Q: What does r2SCAN-D4//ωB97X-D3(BJ) give for the gas-phase dissociative ionization e⁻ + Ni(MeCp)(OH) → Ni(MeCp)⁺ + OH + 2 e⁻ (remark: not checked against measurements; a ground state's spin is unsure)?
A: The thermodynamic energy threshold E_thr at 0 K is 10.78 eV.

Q: What does PBE0-D3(BJ)//ωB97X-D3(BJ) give for the dissociative attachment process e + TiCl2Br → Br⁻ + TiCl2 in the gas phase (remark: not checked against measurements)?
A: The thermodynamic energy threshold E_thr at 0 K is 0.55 eV.

Task: estimate the CCSD(T)//ωB97X-D3(BJ) result for the gas-phase reaction e + CrO2H2 → CrO2H⁺ + H + 2e with rearrangement of the fragment ion (remark: not checked against measurements; some of this molecule's thresholds have a large triples correction; spin-contaminated).
Answer: thermodynamic energy threshold E_thr at 0 K 9.95 eV

Q: What does ωB97M-V//ωB97X-D3(BJ) give for the gas-phase ion-pair formation e⁻ + BCl3(PMe3) → BCl2(PMe3)⁺ + Cl⁻ + e⁻ (remark: not checked against measurements)?
A: The thermodynamic energy threshold E_thr at 0 K is 6.44 eV.

Q: What does ωB97M-V//ωB97X-D3(BJ) give for the gas-phase dissociative electron attachment e⁻ + GaCp → Ga + Cp⁻ (remark: not checked against measurements)?
A: The thermodynamic energy threshold E_thr at 0 K is 1.82 eV.

Q: What does PBE0-D3(BJ)//ωB97X-D3(BJ) give for the gas-phase dissociative ionization e⁻ + W(OMe) → W⁺ + OCH3 + 2 e⁻ (remark: not checked against measurements; a ground state's spin is unsure)?
A: The thermodynamic energy threshold E_thr at 0 K is 11.36 eV.

Task: estimate the PBE0-D3(BJ)//ωB97X-D3(BJ) result for the dissociative attachment process e + MgCl(SH) → Cl⁻ + Mg(SH) in the gas phase (remark: not checked against measurements).
Answer: thermodynamic energy threshold E_thr at 0 K 1.11 eV

Q: What does r2SCAN-D4//ωB97X-D3(BJ) give for the gas-phase DI channel e⁻ + BHI → 2e⁻ + BI⁺ + H (remark: not checked against measurements)?
A: The thermodynamic energy threshold E_thr at 0 K is 12.09 eV.

Q: What does ωB97M-V//ωB97X-D3(BJ) give for the gas-phase dissociative ionization e⁻ + RuCpH(CO)2 → RuCpH(CO) + CO⁺ + 2 e⁻ (remark: not checked against measurements)?
A: The thermodynamic energy threshold E_thr at 0 K is 16.52 eV.

Q: What does PBE0-D3(BJ)//ωB97X-D3(BJ) give for the gas-phase dissociative ionization e⁻ + TiCl3(OMe) → TiCl2(OMe) + Cl⁺ + 2 e⁻ (remark: not checked against measurements)?
A: The thermodynamic energy threshold E_thr at 0 K is 16.92 eV.

Task: estimate the CCSD(T)//ωB97X-D3(BJ) result for the gas-phase ion-pair formation e⁻ + LaHEt2 → LaHEt⁺ + C2H5⁻ + e⁻ (remark: not checked against measurements).
Answer: thermodynamic energy threshold E_thr at 0 K 7.98 eV

Q: What does ωB97M-V//ωB97X-D3(BJ) give for the gas-phase dissociative electron attachment e⁻ + Mo(EtCp)2H2 → Mo(EtCp)2H + H⁻ (remark: not checked against measurements)?
A: The thermodynamic energy threshold E_thr at 0 K is 2.00 eV.